gaseous Os(OH)4, name: tetrahydroxoosmium by PBE0-D3(BJ)//ωB97X-D3(BJ) (remark: not checked against measurements) => anion VDE 2.62 eV
gaseous AlMe3(SMe2), name: (dimethyl sulfide)trimethylaluminium by ωB97M-V//ωB97X-D3(BJ) (remark: not checked against measurements; spin-contaminated) => vertical detachment energy (VDE) of the anion as a loosely bound fragment complex 3.67 eV
gaseous MnMe(CO)3, name: tricarbonyl(methyl)manganese by B2GP-PLYP-D3(BJ)//ωB97X-D3(BJ) (remark: not checked against measurements; the double hybrid and the other functionals disagree; spin-contaminated) => anion VDE 1.03 eV
gaseous CoI, name: cobalt monoiodide by CCSD(T)//ωB97X-D3(BJ) (remark: not checked against measurements; includes a large, rough spin-orbit shift; a ground state's spin is unsure; probably a little low, as the bonds to iodine come out too short) => anion VDE 1.59 eV
gaseous ZrCl(OH), name: chloro(hydroxo)zirconium by CCSD(T)//ωB97X-D3(BJ) (remark: not checked against measurements) => anion VDE 1.18 eV
gaseous ZrF2(OH)2, name: difluorodihydroxozirconium by ωB97M-V//ωB97X-D3(BJ) (remark: not checked against measurements; the ion is at best metastable) => anion VDE 1.16 eV
gaseous Re(O)H, name: hydridooxorhenium by PBE0-D3(BJ)//ωB97X-D3(BJ) (remark: not checked against measurements) => anion VDE 1.50 eV
gaseous Ta(OH), name: hydroxotantalum by CCSD(T)//ωB97X-D3(BJ) (remark: not checked against measurements) => anion VDE 0.47 eV
gaseous RhCp(PH3), name: (cyclopentadienyl)(phosphine)rhodium by B2GP-PLYP-D3(BJ)//ωB97X-D3(BJ) (remark: not checked against measurements) => anion VDE 1.51 eV
gaseous La(iPr-fmd), name: (N,N'-diisopropylformamidinato)lanthanum by B2GP-PLYP-D3(BJ)//ωB97X-D3(BJ) (remark: not checked against measurements; spin-contaminated) => anion VDE 0.26 eV
gaseous GaMe3(OH2), name: aquatrimethylgallium by ωB97M-V//ωB97X-D3(BJ) (remark: not checked against measurements; the ion is at best metastable) => vertical detachment energy (VDE) of the anion as a loosely bound fragment complex 1.05 eV
gaseous Al(OH2), name: aquaaluminium by PBE0-D3(BJ)//ωB97X-D3(BJ) (remark: not checked against measurements) => anion VDE (rearranged anion structure) 1.23 eV
gaseous GaCl(NMe3), name: chloro(trimethylamine)gallium by ωB97M-V//ωB97X-D3(BJ) (remark: not checked against measurements; more diffuse functions might bind the anion more; the ion is at best metastable) => anion VDE 0.00 eV
gaseous FeCl(CO)2, name: dicarbonylchloroiron by r²SCAN-D4//ωB97X-D3(BJ) (remark: not checked against measurements) => anion VDE 2.85 eV
gaseous CoCp2, name: bis(cyclopentadienyl)cobalt by ωB97M-V//ωB97X-D3(BJ) (remark: not checked against measurements) => anion VDE 0.86 eV
gaseous CNMe, name: methyl isocyanide by r²SCAN-D4//ωB97X-D3(BJ) (remark: not checked against measurements; the ion is at best metastable) => vertical detachment energy (VDE) of the anion as a loosely bound fragment complex 3.96 eV
gaseous SO2I2, name: diiododioxosulfur by ωB97M-V//ωB97X-D3(BJ) (remark: not checked against measurements; spin-contaminated) => anion VDE 4.11 eV
gaseous WF3Cl, name: chlorotrifluorotungsten by PBE0-D3(BJ)//ωB97X-D3(BJ) (remark: not checked against measurements) => anion VDE 2.61 eV
gaseous CoI(CO)3, name: tricarbonyliodocobalt by ωB97M-V//ωB97X-D3(BJ) (remark: not checked against measurements; probably a little low, as the bonds to iodine come out too short) => anion VDE 2.51 eV
gaseous CoH, name: cobalt monohydride by CCSD(T)//ωB97X-D3(BJ) (remark: not checked against measurements; a ground state's spin is unsure; spin-contaminated) => anion VDE 0.77 eV
gaseous Zr(NEt2)2, name: bis(diethylamido)zirconium by r²SCAN-D4//ωB97X-D3(BJ) (remark: not checked against measurements) => anion VDE 0.30 eV
gaseous Co(acac), name: (acetylacetonato)cobalt by CCSD(T)//ωB97X-D3(BJ) (remark: not checked against measurements; spin-contaminated; not a one-electron transition, so may not be a spectrum's first strong band) => anion VDE 0.87 eV
gaseous CrI, name: chromium monoiodide by r²SCAN-D4//ωB97X-D3(BJ) (remark: not checked against measurements; a ground state's spin is unsure; probably a little low, as the bonds to iodine come out too short) => anion VDE 1.57 eV
gaseous CoCl2(OH), name: dichloro(hydroxo)cobalt by PBE0-D3(BJ)//ωB97X-D3(BJ) (remark: not checked against measurements; not a one-electron transition, so may not be a spectrum's first strong band) => anion VDE 4.17 eV
gaseous CH2(SiCl3)2, name: bis(trichlorosilyl)methane by r²SCAN-D4//ωB97X-D3(BJ) (remark: not checked against measurements) => anion VDE 2.97 eV
gaseous HNCO, name: isocyanic acid by PBE0-D3(BJ)//ωB97X-D3(BJ) (remark: not checked against measurements; the ion is at best metastable) => anion VDE 0.96 eV
gaseous BF3(OH2), name: aquatrifluoroboron by B2GP-PLYP-D3(BJ)//ωB97X-D3(BJ) (remark: not checked against measurements; not a one-electron transition, so may not be a spectrum's first strong band) => vertical detachment energy (VDE) of the anion as a loosely bound fragment complex 6.16 eV
gaseous ZnMeF, name: fluoro(methyl)zinc by CCSD(T)//ωB97X-D3(BJ) (remark: not checked against measurements; the ion is at best metastable) => anion VDE 0.88 eV
gaseous GaMe3(AsH3), name: (arsine)trimethylgallium by CCSD(T)//ωB97X-D3(BJ) (remark: not checked against measurements; the ion is at best metastable) => anion VDE 1.39 eV
gaseous COI2, name: diiodooxocarbon by ωB97M-V//ωB97X-D3(BJ) (remark: not checked against measurements; spin-contaminated) => anion VDE 3.46 eV
gaseous RuH2F, name: fluorodihydridoruthenium by r²SCAN-D4//ωB97X-D3(BJ) (remark: not checked against measurements) => anion VDE 1.94 eV
gaseous ZrI2, name: zirconium diiodide by PBE0-D3(BJ)//ωB97X-D3(BJ) (remark: not checked against measurements; a ground state's spin is unsure; probably a little low, as the bonds to iodine come out too short) => anion VDE 1.48 eV